Calculations on an O atom (bonded to 1 In, 1 Ga and 1 Zn; 3.40 Å from the defect) at interstitial H (charge -1; as H on metal; nearest metals In at 1.9 Å, Ga at 1.9 Å, Zn at 2.6 Å, Ga at 2.8 Å and Zn at 3.1 Å) in amorphous In-Ga-Zn-O (In:Ga:Zn = 1:4:1) with LAK on r²SCAN geometries (remark: such values missed their lab check; a learned potential made the glass; usually not the lowest form at this charge; includes a lasting rearrangement of the glass) yield a ¹⁷O C_Q of 5.24 MHz.
Calculations on an O atom (bonded to 1 Ga and 3 Zn; 3.31 Å from the defect) at interstitial H (charge -1; as H on metal; nearest metals Ga at 1.5 Å, Zn at 2.8 Å, Zn at 2.9 Å, Ga at 3.1 Å and Ga at 3.2 Å) in amorphous gallium-zinc oxide (1:1 Ga:Zn) with r2SCAN (remark: such values missed their lab check; a learned potential made the glass; usually not the lowest form at this charge) yield a ¹⁷O C_Q of 2.26 MHz and a quadrupolar asymmetry parameter ηQ of 0.41.
Calculations on an O atom (bonded to 1 In and 3 Zn; 1.79 Å from the defect) at an O vacancy (charge +2; the missing O was bonded to 1 In and 3 Zn; nearest metals Zn at 1.6 Å, Zn at 2.2 Å, Zn at 2.2 Å, In at 3.2 Å and In at 3.3 Å) in amorphous indium-zinc oxide (1:2 In:Zn) with HSE06 on r²SCAN geometries (remark: such values missed their lab check; a learned potential made the glass; includes a lasting rearrangement of the glass) yield a ¹⁷O C_Q of -2.95 MHz.
With r²SCAN with semicore states, we obtain for an O atom (bonded to 1 In, 1 Ga and 2 Zn at 1.84 to 2.19 Å) in amorphous In-Ga-Zn-O (In:Ga:Zn = 2:3:1) (quenched structure 7, no defects) (remark: such values missed their lab check; a learned potential made the glass) a ¹⁷O C_Q of -4.90 MHz.
With r2SCAN, we obtain for an O atom (bonded to 3 In and 1 Zn; 3.87 Å from the defect) at an O vacancy with one H 2.2 Å away (charge -1; as H on metal; the missing O was bonded to 1 In and 2 Ga; the metals nearest to the vacant site are Ga at 1.0 Å, Ga at 1.8 Å, In at 2.7 Å, In at 3.0 Å and Zn at 3.4 Å) in amorphous In-Ga-Zn oxide (In:Ga:Zn = 2:1:1) (remark: such values missed their lab check; a learned potential made the glass; metals trap two of the electrons, and in HSE06 such forms are almost never as stable as charge +1) a ¹⁷O C_Q of 3.02 MHz and a quadrupolar asymmetry parameter ηQ of 0.74.
With LAK on r²SCAN geometries, we obtain for an O atom (bonded to 3 In and 1 Zn; 2.91 Å from the defect) at an O vacancy holding one H (charge +1; as H on metal; the missing O was bonded to 2 In and 2 Zn; nearest metals Zn at 1.8 Å, In at 2.0 Å, In at 2.5 Å, Zn at 2.7 Å and In at 3.5 Å) in amorphous In-Ga-Zn-O (In:Ga:Zn = 2:1:3) (remark: such values missed their lab check; a learned potential made the glass; the sign means little, as η is near 1) a ¹⁷O C_Q of -2.55 MHz.
Calculations on an O atom (bonded to 3 In and 1 Ga at 1.88 to 2.32 Å) in amorphous In-Ga-Zn-O (In:Ga:Zn = 4:1:1) (quenched structure 7, no defects) with r²SCAN with semicore states (remark: such values missed their lab check; a learned potential made the glass) yield a ¹⁷O C_Q of -3.23 MHz.
Calculations on an O atom (bonded to 1 In, 1 Ga and 1 Zn; 2.66 Å from the defect) at an O vacancy (charge +2; the missing O was bonded to 1 In and 2 Zn; nearest metals Zn at 2.0 Å, In at 2.2 Å, Zn at 2.4 Å, Ga at 2.7 Å and Ga at 2.7 Å) in am-InGaZnO4 with LAK on r²SCAN geometries (remark: such values missed their lab check; a learned potential made the glass) yield a ¹⁷O C_Q of 5.41 MHz.
With r2SCAN, we obtain for an O atom (bonded to 1 In and 2 Ga; 3.06 Å from the defect) at an O vacancy (charge 0; the missing O was bonded to 3 Ga; nearest metals Ga at 1.9 Å, Ga at 2.2 Å, Ga at 2.4 Å, Ga at 2.6 Å and Ga at 3.9 Å) in amorphous indium-gallium oxide (1:5 In:Ga) (remark: such values missed their lab check; a learned potential made the glass; the sign means little, as η is near 1) a ¹⁷O C_Q of -4.83 MHz and a quadrupolar asymmetry parameter ηQ of 0.93.
Calculations on an O atom (bonded to 3 Ga at 1.87 to 1.91 Å) in amorphous indium-gallium oxide (1:2 In:Ga) (quenched structure 5, no defects) with r²SCAN with semicore states (remark: such values missed their lab check; a learned potential made the glass) yield a ¹⁷O C_Q of 5.83 MHz.
Calculations on an O atom (bonded to 3 Ga; 3.17 Å from the defect) at an O vacancy (charge 0; the missing O was bonded to 2 Ga; nearest metals Ga at 1.4 Å, Ga at 1.6 Å, Ga at 2.7 Å, Ga at 3.6 Å and Ga at 3.6 Å) in am-Ga2O3 with r2SCAN (remark: such values missed their lab check; a learned potential made the glass) yield a ¹⁷O C_Q of 4.75 MHz and a quadrupolar asymmetry parameter ηQ of 0.21.
With LAK on r²SCAN geometries, we obtain for an O atom (bonded to 2 Ga and 2 Zn; to 1 Ga and 2 Zn without the defect; 2.75 Å from the defect) at interstitial H (charge -1; as H on metal; nearest metals Ga at 1.6 Å, Zn at 2.5 Å, Zn at 3.0 Å, Zn at 3.1 Å and Zn at 3.2 Å) in amorphous gallium-zinc oxide (2:1 Ga:Zn) (remark: such values missed their lab check; a learned potential made the glass; usually not the lowest form at this charge; the sign means little, as η is near 1) a ¹⁷O C_Q of -2.13 MHz.
Calculations on an O atom (bonded to 2 In and 1 Ga; 2.86 Å from the defect) at interstitial H (charge +1; as a hydroxyl; nearest metals Ga at 2.4 Å, In at 2.6 Å, Ga at 2.8 Å, Ga at 2.9 Å and In at 3.0 Å) in amorphous indium-gallium oxide (2:1 In:Ga) with HSE06 on r²SCAN geometries (remark: such values missed their lab check; a learned potential made the glass) yield a ¹⁷O C_Q of 5.13 MHz.
Calculations on an O atom (bonded to 4 Zn; 3.09 Å from the defect) at interstitial H (charge -1; as H on metal; nearest metals Zn at 1.6 Å, Zn at 1.6 Å, Zn at 2.8 Å, Zn at 2.9 Å and Zn at 3.2 Å) in amorphous Ga-Zn oxide (Ga:Zn = 1:5) with HSE06 on r²SCAN geometries (remark: such values missed their lab check; a learned potential made the glass; usually not the lowest form at this charge; includes a lasting rearrangement of the glass) yield a ¹⁷O C_Q of -1.85 MHz.
Calculations on an O atom (bonded to 4 In and 1 Zn; 3.48 Å from the defect) at interstitial H (charge +1; as a hydroxyl; nearest metals In at 2.6 Å, In at 2.6 Å, In at 2.6 Å, In at 2.7 Å and Zn at 2.8 Å) in amorphous indium-zinc oxide (2:1 In:Zn) with LAK on r²SCAN geometries (remark: such values missed their lab check; a learned potential made the glass; includes a lasting rearrangement of the glass) yield a ¹⁷O C_Q of -1.76 MHz.
Calculations on an O atom (bonded to 2 Ga and 1 Zn at 1.86 to 1.99 Å) in amorphous In-Ga-Zn-O (In:Ga:Zn = 3:2:1) (quenched structure 8, no defects) with r²SCAN with semicore states (remark: such values missed their lab check; a learned potential made the glass) yield a ¹⁷O C_Q of 5.61 MHz.